- SnHgSTe [R3m, no. 160]: PBEsol density 5.974 g/cm³, mean distance to the nearest neighbour 2.721 Å, lattice constant a 4.195 Å, lattice constant c 26.21 Å, mean distance from the Sn site to its 4 nearest neighbours 3.062 Å
- Ir₂PdNiSi₄ [Pm, no. 6]: PBEsol density 10.00 g/cm³, mean distance to the nearest neighbour 2.373 Å, lattice constant a 5.390 Å, lattice constant b 3.413 Å, lattice constant c 5.973 Å, β of the conventional cell 90.36 °
- Li₃Ga₂ [R3̄m, no. 166]: PBE density 3.438 g/cm³, mean distance to the nearest neighbour 2.685 Å, lattice constant a 4.393 Å, lattice constant c 13.89 Å, mean distance from the Ga site to its 14 nearest neighbours 2.895 Å [experiment: a = 4.367, c = 13.896 Å (Al2Li3 type)]
- AgCu2Sn [P-6m2]: PBEsol density 9.057 g/cm³, mean distance to the nearest neighbour 2.678 Å, lattice constant a 3.013 Å, lattice constant c 8.248 Å, mean distance from the Sn site to its 12 nearest neighbours 2.875 Å